Computed values

tetragonal CoAuSn4(101) slab (P4/mmm, no. 123), 7.4 Å film by r2SCAN+rVV10 => density of states N(E) averaged over approximately EF ± 0.2 eV 0.494 states/eV per atom
trigonal KCdBiCl6(11-20) slab (P312, no. 149), 13.8 Å film by r²SCAN => electron affinity (EA) 3.49 eV
trigonal TaNb2CN2 (P3m1, no. 156) by HSE06 => density of states N(E) averaged over approximately EF ± 0.4 eV 0.237 states/eV per atom
triclinic LuAlNb2O8 (P1, no. 1), substitutional Hf impurity at the Nb site (6-fold site), 1 in 6 by DD-PBE0 => computed largest Eg near the Fermi energy 3.521 eV, computed energy gap between occupied and unoccupied states 3.521 eV, total spin magnetic moment of the cell 1 μB, maximum spin magnetic moment on a single atom 0.759 μB
hexagonal NaGaSi (P63/mmc, no. 194) by PBEsol (remark: doubtful: the gap is so narrow that the bands may be inverted) => average electron effective mass 0.32 m_e
ScIn2CrO6 (R3) by AM05 => maximum spin magnetic moment on a single atom 2.754 μB
cubic V3Ga2C (P4132, no. 213) by LDA (remark: doubtful: it includes the strain energy of another functional's geometry) => formation energy per atom -0.44 eV per atom
Re2SSeTe2 (P-1), sheet, 1 layer by LDA => ionization potential 5.18 eV